First-principles data

| compound | symmetry | system | method | remark | result |
|---|---|---|---|---|---|
| Ni5GaP | P4/mmm | - | HSEsol | - | lowest optical phonon at the zone centre (negative if imaginary) 143.7 cm⁻¹ |
| Cl<sub>6</sub>CsNaRbY | F-43m, cubic | (001) plane strained biaxially by -0.8% | GGA-PBEsol | - | lowest optical phonon at the zone centre (negative if imaginary) -43.79 cm⁻¹; mean electronic relative permittivity 2.810; long-wavelength refractive index (mean over directions) 1.676; birefringence (extraordinary less ordinary index) 0.000 |
| AlZnZr<sub>2</sub> | P4/mmm, tetragonal | - | GGA-PBEsol | - | lowest optical phonon at the zone centre (negative if imaginary) 125.3 cm⁻¹ |
| Al<sub>3</sub>CuRh<sub>2</sub> | P4/mmm, tetragonal | - | SevenNet-l3i5 (machine-learned potential) | - | lowest optical phonon at the zone centre (negative if imaginary) 89.31 cm⁻¹ |
| AlCaCu<sub>5</sub>Ga | Cmcm, orthorhombic | - | PET-OMat-S (machine-learned potential) | - | lowest optical phonon at the zone centre (negative if imaginary) -43.83 cm⁻¹ |
| AgO<sub>2</sub>Sb | R-3m, rhombohedral | - | GGA-PBEsol | - | lowest optical phonon at the zone centre (negative if imaginary) -152.1 cm⁻¹ |
| CdMgS<sub>2</sub>Se<sub>2</sub>Zn<sub>2</sub> | Cm, monoclinic | - | GGA-PBEsol | - | lowest optical phonon at the zone centre (negative if imaginary) 39.55 cm⁻¹; mean electronic relative permittivity 6.169; long-wavelength refractive index (mean over directions) 2.484 |
| Ag<sub>8</sub>AuLa<sub>10</sub>Zn | I4/mmm, tetragonal | - | SevenNet-0 (machine-learned potential) | - | lowest optical phonon at the zone centre (negative if imaginary) 20.31 cm⁻¹ |
| GeMn<sub>4</sub>SiV<sub>2</sub> | P4/mmm, tetragonal | - | r²SCAN | - | lowest optical phonon at the zone centre (negative if imaginary) 182.6 cm⁻¹ |
| Ir<sub>2</sub>Nb | C2/m, monoclinic | - | GGA-PBEsol | - | lowest optical phonon at the zone centre (negative if imaginary) 82.94 cm⁻¹ |
| BiCa<sub>2</sub>NbO<sub>6</sub> | C2/m, monoclinic | - | GGA-PBEsol | - | lowest optical phonon at the zone centre (negative if imaginary) -78.16 cm⁻¹ |
| NbIr2Al3 | P4/mmm | - | GGA-PBEsol | - | lowest optical phonon at the zone centre (negative if imaginary) 92.13 cm⁻¹ |
| Y3NbO7 | Pnma | - | r²SCAN | - | lowest optical phonon at the zone centre (negative if imaginary) 30.18 cm⁻¹; mean electronic relative permittivity 4.395; long-wavelength refractive index (mean over directions) 2.096 |
| PbCdSn2Te4 | P2/m | - | PET-OMAD-S (machine-learned potential) | - | lowest optical phonon at the zone centre (negative if imaginary) 23.58 cm⁻¹ |
| NaHSe | P21/m | - | BEEF-vdW | - | lowest optical phonon at the zone centre (negative if imaginary) 54.91 cm⁻¹ |
| TiScCaBaO6 | F-43m | - | HSE | - | lowest optical phonon at the zone centre (negative if imaginary) -112.7 cm⁻¹ |
| Au<sub>3</sub>Li<sub>3</sub>Mn<sub>2</sub> | Pmmm, orthorhombic | - | HSE | not the ground state | lowest optical phonon at the zone centre (negative if imaginary) 30.92 cm⁻¹ |
| MgMn<sub>2</sub>NbO<sub>6</sub> | P1, triclinic | - | GGA-PBEsol | - | lowest optical phonon at the zone centre (negative if imaginary) 142.6 cm⁻¹ |
| Ge2STe | R3m | +0.75% biaxial strain in the (0001) plane | optB88-vdW | - | lowest optical phonon at the zone centre (negative if imaginary) 58.16 cm⁻¹ |
| Mn6CN2 | P-31m | - | GGA-PBEsol | - | lowest optical phonon at the zone centre (negative if imaginary) 182.8 cm⁻¹ |
| AlVO4 | I41/amd | - | PET-MAD-S 1.6+D3(BJ) (machine-learned potential) | - | lowest optical phonon at the zone centre (negative if imaginary) 156.7 cm⁻¹ |
| AgPd<sub>2</sub>Sn<sub>4</sub> | R-3m, rhombohedral | - | PET-OMat-S (machine-learned potential) | - | lowest optical phonon at the zone centre (negative if imaginary) 41.39 cm⁻¹ |
| UCdO4 | R-3m | - | PBEsol+D3(BJ) | - | lowest optical phonon at the zone centre (negative if imaginary) 94.86 cm⁻¹; mean electronic relative permittivity 7.294; long-wavelength refractive index (mean over directions) 2.701; birefringence (extraordinary less ordinary index) -0.195 |
| Br<sub>2</sub>La<sub>2</sub>Si | R-3m, rhombohedral | - | optB88-vdW | - | lowest optical phonon at the zone centre (negative if imaginary) 66.24 cm⁻¹ |